Y$_5$Se$_7$ in C2/m, #12
functional: r²SCAN+D3(BJ)
density of states within about 0.4 eV of the Fermi level: 0.200 states/eV per atom

TaW$_3$S$_7$Te in P3m1, #156
functional: LDA
density of states within about 0.4 eV of the Fermi level: 0.204 states/eV per atom

Mg2CdSnSe4 in Pmm2
functional: PBEsol
density of states within about 0.4 eV of the Fermi level: 0.099 states/eV per atom

Cr$_5$B$_3$ in I4/mcm, #140, +1.5% biaxial strain parallel to (001)
functional: HISS
density of states within about 0.4 eV of the Fermi level: 0.432 states/eV per atom
energy relative to the unstrained cell: 8.326 meV/atom
mean in-plane stress, positive in tension: 10.07 GPa

Ru$_3$Pd$_3$Al$_5$In in Cmm2, #35
functional: r2SCAN
density of states within about 0.4 eV of the Fermi level: 0.224 states/eV per atom

V$_5$Rh$_6$Ni in Immm, #71
functional: BEEF-vdW
density of states within about 0.4 eV of the Fermi level: 1.018 states/eV per atom

Ag3SiTe4 in Pmn21
functional: LDA
density of states within about 0.4 eV of the Fermi level: 0.538 states/eV per atom

MgCo$_2$Pd$_9$ in I4/mmm, #139
functional: WC
density of states within about 0.4 eV of the Fermi level: 1.287 states/eV per atom
spin polarisation near the Fermi level: -45.36 %
largest spin moment on one atom: 2.091 μB

PtCo2Ni2Si10 in R3m
functional: revTPSS
density of states within about 0.4 eV of the Fermi level: 0.188 states/eV per atom

NbTi$_2$SnS$_8$ in P3m1, #156
functional: LDA
density of states within about 0.4 eV of the Fermi level: 0.334 states/eV per atom

YNi$_4$B in P6/mmm, #191
functional: vdW-DF2
density of states within about 0.4 eV of the Fermi level: 0.564 states/eV per atom

SrCaMg$_2$Cu$_4$ in P4/mmm, #123
functional: OFR2
density of states within about 0.4 eV of the Fermi level: 0.432 states/eV per atom

Ti2Co2SiGe in Pm, Pm order with 58% unlike pairs
functional: PBEsol
density of states within about 0.4 eV of the Fermi level: 0.768 states/eV per atom
energy relative to the Pmc21 order with 25% unlike pairs: -0.042 meV/atom

Ti$_6$O in P-31c, #163, -2% biaxial strain parallel to (0001)
functional: r2SCAN
density of states within about 0.4 eV of the Fermi level: 0.724 states/eV per atom
energy relative to the unstrained cell: 12.37 meV/atom
mean in-plane stress, positive in tension: -6.441 GPa

MgY$_2$Ni$_9$ in R3m, #160, -1.5% biaxial strain parallel to (10-10)
functional: PBEsol
density of states within about 0.4 eV of the Fermi level: 1.003 states/eV per atom
spin polarisation near the Fermi level: -14.43 %
largest spin moment on one atom: 0.215 μB
energy relative to the unstrained cell: 4.853 meV/atom
mean in-plane stress, positive in tension: -4.002 GPa

Sr$_2$CaLaNi$_8$ in R3m, #160, P = 12 GPa
functional: PBEsol
density of states within about 0.4 eV of the Fermi level: 0.652 states/eV per atom

TaW3S2Se6 in P-6m2
functional: LDA
density of states within about 0.4 eV of the Fermi level: 0.186 states/eV per atom

Ge$_2$Si$_3$C$_2$ in R3m, #160, P = 1.5 GPa
functional: r2SCAN
density of states within about 0.4 eV of the Fermi level: 0.128 states/eV per atom

Ba$_5$SrLa$_2$Sn$_8$ in I4/mmm, #139
functional: WC
density of states within about 0.4 eV of the Fermi level: 0.698 states/eV per atom

Ge$_7$Si$_6$C$_3$ in R3m, #160
functional: PBEsol
density of states within about 0.4 eV of the Fermi level: 0.143 states/eV per atom

Ag3BiO4 in Amm2
functional: HSE06
density of states within about 0.4 eV of the Fermi level: 0.200 states/eV per atom

Sc$_4$ZrTaCo$_6$ in I4/mmm, #139
functional: r2SCAN
density of states within about 0.4 eV of the Fermi level: 0.405 states/eV per atom
spin polarisation near the Fermi level: 51.03 %
shear modulus (Hill average): 74.20 GPa
Young's modulus (Hill average): 185.3 GPa
elastic constant C11: 227.9 GPa
elastic constant C12: 83.27 GPa

NpMn$_2$Si$_2$ in P4/mmm, #123
functional: r2SCAN
density of states within about 0.4 eV of the Fermi level: 0.785 states/eV per atom
spin polarisation near the Fermi level: -9.12 %
largest spin moment on one atom: 3.546 μB

Pd$_2$Sb in Cmc2$_1$, #36
functional: HSEsol
density of states within about 0.4 eV of the Fermi level: 0.200 states/eV per atom

Hf$_2$S$_3$Se in R3m, #160, with the lattice vectors of Mo$_2$S$_3$Se
functional: rVV10
density of states within about 0.4 eV of the Fermi level: 0.497 states/eV per atom

NbPdSi in Pnma, #62
functional: PBEsol
density of states within about 0.4 eV of the Fermi level: 0.569 states/eV per atom

YbPt$_5$ in Cm, #8
functional: rVV10
density of states within about 0.4 eV of the Fermi level: 3.029 states/eV per atom

Mg4S10SeTe in #2
functional: HSE06
density of states within about 0.4 eV of the Fermi level: 0.147 states/eV per atom

SrCu$_2$O$_3$ in Pmmn, #59, P = 5 GPa
functional: r2SCAN
density of states within about 0.4 eV of the Fermi level: 0.293 states/eV per atom

V$_6$MnCo in Cmmm, #65
functional: BEEF-vdW
density of states within about 0.4 eV of the Fermi level: 0.930 states/eV per atom

La$_3$YAu$_4$Pb$_4$ in C2/m, #12
functional: r²SCAN+SOC
density of states within about 0.4 eV of the Fermi level: 0.380 states/eV per atom

W$_3$MoSe$_4$Te$_4$ in Pm, #6
functional: rev-vdW-DF2
density of states within about 0.4 eV of the Fermi level: 0.300 states/eV per atom